Compound  Symmetry  Case  Theory  Remark  Result
scandium monosilicide  No. 63  (100) face, axes: 4.0 × 9.9 × 3.7 Å  r²SCAN+rVV10//rev-vdW-DF2  not checked against measurements  γ_surf 2.10 J/m²
freestanding (100) film of cubic-phase CeO2 (fluorite, space group Fm-3m) with a thickness of 6 cation layers  -  with 3 H2O taken up on each face per 29 Å² cell  r²SCAN on r²SCAN+rVV10 geometries  the same calculation in r2SCAN+rVV10 missed its lab check  γ_surf (mean of both faces, relative to the crystal and free H2O at 0 K) -0.32 J/m²; reaction energy per H2O taken up by the bare film (negative if exothermic) -1.221 eV
wurtzite ZnO with Ga on 8.33% of the cation sites and compensating vacancies on 4.17% of the cation sites  -  stress-free, one quasi-random Zn42Ga4O48 cell  r²SCAN+rVV10  -  mean Born effective charge of Zn, ⊥ c 2.08 e; mean c-axis Born effective charge of Zn 2.12 e; mean Born effective charge of Ga, ⊥ c 2.72 e; mean c-axis Born effective charge of Ga 2.88 e; mean Born effective charge of O, ⊥ c -2.05 e; mean c-axis Born effective charge of O -2.09 e
Al7InN8  No. 8  Br atom occupying a N lattice site, an ordered alloy, on the 2a site with 4 Al neighbours at a mean 1.94 Å  DD-RSH-CAM  not converged with the cell's size  charge-state transition level (+2/0) referenced to the VBM 4.75 eV; charge-state transition level (+2/0) under the CBM 0.47 eV